{"formula": "Fr2HgCl4", "sg": "I4/mmm", "xc": "r2SCAN+rVV10", "hole mass (in the ab plane) [m_e]": 0.40}
{"formula": "monoclinic Bi4MnS7", "sg": "C2/m, #12", "xc": "HSE06 hybrid DFT", "electron mass in the lightest direction [m_e]": 0.14, "electron mass in the heaviest direction [m_e]": 1.1, "electron density of states mass [m_e]": 0.31, "effective density of conduction states at 300 K [per cm³]": 4.2e+18, "hole mass [m_e]": 1.0, "hole mass in the lightest direction [m_e]": 0.63}
{"formula": "hexagonal Zr (zirconium)", "sg": "P6_3/mmc, #194", "xc": "r2SCAN meta-GGA", "interband ε2 (0.5 eV)": 108, "interband ε2 (0.75 eV)": 68, "interband ε2 (1 eV)": 36, "interband ε2 (1.25 eV)": 28, "interband ε2 (1.5 eV)": 25, "interband ε2 (2 eV)": 18}
{"formula": "SnTeO4", "sg": "Pnc2", "xc": "r2SCAN shifted to the HSE06 gap", "refractive index at 589 nm (along a)": 2.39, "refractive index at 589 nm (along b)": 2.40, "refractive index at 589 nm (along c)": 2.18}
{"formula": "cubic LiVCoGa", "sg": "F-43m, #216", "xc": "r2SCAN meta-GGA", "volume [Å³/atom]": 11.6}
{"formula": "cubic Ca6Sn2ON", "sg": "Fm-3m, #225", "xc": "r2SCAN meta-GGA", "electrons per atom (filled shells, N 2p)": 4.9, "band centre from the Fermi level (filled shells, N 2p) [eV]": -1.54}
{"formula": "monoclinic SrLaCuSbO6", "sg": "Pc, #7", "xc": "r2SCAN+U", "mean spins with what they induce (Cu) [μB]": 1}
{"formula": "cubic TiSnF6", "sg": "Fm-3m, #225", "xc": "HSE06 hybrid DFT", "computed least direct gap [eV]": 3.92, "computed band gap with spin-orbit coupling [eV]": 3.91, "computed least direct gap with spin-orbit coupling [eV]": 3.91}